First-principles data

crystal & case & theory & remark & result \\
\hline
hydroxylated m-ZrO$_2$(-111) with 4.5 bridging OH/nm² & band of the bend of OH bonded to Hf and two Zr (the lower in wavenumber of 2 such; one mode per cell) at the reacting site before the step O-H* + O-HfCl3* → (O)2HfCl2* + HCl (earlier: HfCl4 binds at O-H and loses Cl as HCl), simulation cell of 1.3 nm² & rev-vdW-DF2 & not checked against measurements & IR intensity per cell with the field normal to the surface 7.7 km/mol \\
clean Si(001)-(2×1) surface & band of the P-H stretch of PH2 bonded to Si (2 modes per cell) at the reacting site after the step PH3(g) → PH2* + H* (at the two atoms of one dimer (bare Si and bare C)), simulation cell of 2.4 nm² & rev-vdW-DF2 & not checked against measurements; the product may have lower forms & IR intensity per cell with the field normal to the surface 3.4 km/mol \\
bare Ir(111) & band of the skeletal bend at CH bonded to two C and Ir (mixed with the bend of CH bonded to two C and Ir; skeletal bend at Ir bonded to two C and 9 Ir; the highest in wavenumber of 4 such; 2 modes per cell) at the reacting site after the step RuCp2 → Ru(C5H5)* + C5H5*, 1.0 nm² cell & rev-vdW-DF2 & not checked against measurements; the product may have lower forms & IR intensity per cell with the field normal to the surface 0.0 km/mol \\
Mo(110) (clean) & band of the twist of CH2 bonded to C and three Mo (mixed with the rock of CH3 bonded to C; antisymmetric deformation of CH3 bonded to C; one mode per cell) at the reacting site before the step Et* + H* → C2H6 (earlier: C2H6 dissociates at a bond to H), simulation cell of 1.1 nm² & r2SCAN+rVV10 & not checked against measurements & IR intensity per cell with the field normal to the surface 0.3 km/mol \\
β-Si$_3$N$_4$(0001) with NH$_2$ and NH coverages of 6.0 and 6.0 nm⁻² & band of the Si-N stretch of NH2 bonded to Si (one mode per cell) at the reacting site before the step N-MoCl4* + NH3 → N-MoCl3(NH2)* + HCl (earlier: MoCl5 binds at N-H and loses Cl as HCl; one surface proton had also moved), simulation cell of 1.5 nm² & GGA-PBEsol & not checked against measurements & IR intensity per cell with the field normal to the surface 9.8 km/mol \\
adsorbate-free monoclinic HfO$_2$(-111) & band of the symmetric C-H stretch of CH3 bonded to Si (the lower in wavenumber of 2 such; one mode per cell) at the reacting site after the step SiMe2(NMe2)2 → SiMe2(NMe2)* + NMe2*, simulation cell of 1.3 nm² & r2SCAN+rVV10 & not checked against measurements; the product may have lower forms & IR intensity per cell with the field normal to the surface 8.3 km/mol \\
ruthenium(0001) carrying a quarter monolayer of oxygen in hcp hollows, (2×2) & band of the antisymmetric deformation of CH3 bonded to C (the higher in wavenumber of 2 such; 3 modes per cell) at the reacting site after the step ZnEt2 → ZnEt* + Et*, simulation cell of 1.0 nm² & rev-vdW-DF2 & not checked against measurements; the product may have lower forms & IR intensity per cell with the field normal to the surface 0.6 km/mol \\
a-SiO$_2$ with 4.1 surface OH sites per nm² & band of the antisymmetric Si-C stretch of CH3 bonded to Si (mixed with the skeletal bend at Si bonded to two C and two O; rock of CH3 bonded to Si; one mode per cell) at the reacting site after the step O-H* + SiMe3(OMe) → O-SiMe2(OMe)* + CH4, simulation cell of 1.5 nm² & rev-vdW-DF2 & not checked against measurements; one small patch, and a learned potential made the glass; the product may have lower forms & IR intensity per cell with the field normal to the surface 1.5 km/mol \\
hydroxylated hexagonal La2O3(0001), with 10.0 OH per nm² & band of the O-H stretch of hydrogen-bonded OH bonded to three La (one mode per cell) at the reacting site after the step O-H* + MoO2Cl2 → O-MoO2Cl* + HCl, 1.2 nm² cell & GGA-PBEsol & not checked against measurements; one of several forms of this termination; the product may have lower forms; rough, from few k-points & total in-plane IR intensity per cell (both components added) 390 km/mol \\
Rh(111) (clean) & band of the rock of CH3 bonded to two Rh (the lower in wavenumber of 2 such; one mode per cell) at the reacting site before the step Me* + H* → CH4 (earlier: CH4 dissociates at a bond to H), simulation cell of 1.0 nm² & r2SCAN+rVV10 & not checked against measurements & IR intensity per cell with the field normal to the surface 0.0 km/mol \\
adsorbate-free amorphous InGaZnO$_4$ & band of the antisymmetric C-H stretch of CH3 bonded to Al (4 modes per cell) at the reacting site before the step AlMe2* → AlMe* + Me* (earlier: AlMe3 monomer dissociates at its bond to Me), simulation cell of 1.2 nm² & GGA-PBEsol & not checked against measurements; one small patch, and a learned potential made the glass & IR intensity per cell with the field normal to the surface 4.4 km/mol \\
Cu(111) (clean) & band of the C-C stretch of CH bonded to two C (mixed with the bend of CH bonded to two C; the 3rd highest in wavenumber of 3 such; one mode per cell) at the reacting site after the step aniline → NHPh* + H* (aniline dissociates at a bond to H), simulation cell of 0.9 nm² & rev-vdW-DF2 & not checked against measurements; the product may have lower forms & IR intensity per cell with the field normal to the surface 0.3 km/mol \\
Ge(100)-(2×1), with one SH and one H on each dimer, and every SH on the same side of the row & band of the torsion of SH bonded to Ge (one mode per cell) at the reacting site after the step S-H* + SiMe3(NMe2) → S-SiMe3* + HNMe2, 1.3 nm² cell & rev-vdW-DF2 & not checked against measurements; the product may have lower forms & IR intensity per cell with the field normal to the surface 1.4 km/mol \\
W(110) (clean) & band of the rock of CH2 bonded to C and Ru (mixed with the rock of CH3 bonded to C; C-C stretch of CH3 bonded to C; the higher in wavenumber of 2 such; one mode per cell) at the reacting site after the step Ru(dmbd)(CO)3 → Ru(dmbd)(CO)2* + CO* (dmbd = 2,3-dimethylbutadiene), simulation cell of 1.1 nm² & r2SCAN+rVV10 & not checked against measurements; the product may have lower forms & IR intensity per cell with the field normal to the surface 0.2 km/mol \\
Al(111) (clean) & band of the C-O stretch of CO bonded to Mo (the lower in wavenumber of 2 such; 4 modes per cell) at the reacting site after the step Mo(CO)6 → Mo(CO)5* + CO*, simulation cell of 1.1 nm² & GGA-PBEsol & not checked against measurements; the product may have lower forms & IR intensity per cell with the field normal to the surface 16 km/mol \\
hydroxylated α-Al2O3(0001), with 15.3 bridging OH per nm² & band of the antisymmetric Al-O stretch of O bonded to two Al and Hf (mixed with the skeletal bend at Al bonded to six O; antisymmetric Al-O stretch of OH bonded to two Al; one mode per cell) at the reacting site after the step O-H* + Hf(OMe)4 → O-Hf(OMe)3* + MeOH, 1.4 nm² cell & r2SCAN+rVV10 & not checked against measurements; the product may have lower forms; less sure, as it couples to atoms that were held & IR intensity per cell with the field normal to the surface 50 km/mol \\
3C-SiC(001)-2×1, otherwise H-covered & band of the Si-H stretch of SiH bonded to two C and Si (one mode per cell) beside the reacting site before the step C2H2(g) → C2H2* (at the two atoms of one dimer (bare Si and bare Si)), simulation cell of 1.5 nm² & r2SCAN+rVV10 & not checked against measurements & IR intensity per cell with the field normal to the surface 7.5 km/mol \\
bare GaN(10-10) & band of the symmetric Ga-N stretch of N bonded to three Ga and Hf (mixed with the skeletal bend at Ga bonded to four N; 2 modes per cell) at the reacting site after the step Hf(NMe2)4 → Hf(NMe2)3* + NMe2*, 1.0 nm² cell & GGA-PBEsol & not checked against measurements; the product may have lower forms; rough, from few k-points & total in-plane IR intensity per cell (both components added) 94 km/mol \\